| formula | system | functional | remark | net per-cycle Ir growth at 200 °C [atoms/nm²] |
|---|---|---|---|---|
| Ir(Me-amd)(CO)$_2$/purge/O$_2$/purge/CH$_3$OH/purge sequence for thermal ALD of Ir on Ir(111) | doses: 10 Pa for 2 s then 100 Pa for 10 s then 100 Pa for 10 s, with 5 s purges, Me-amd: N,N'-dimethylacetamidinate | a mean-field microkinetic model on rev-vdW-DF2 (worse than guessing on published processes) | this model missed its lab check; the model has no sink for the precursor's carbon, so any that stays limits growth; by-products leave only because the model's crowding weakens their binding; self-limited growth, with solid C favoured | 2.5 |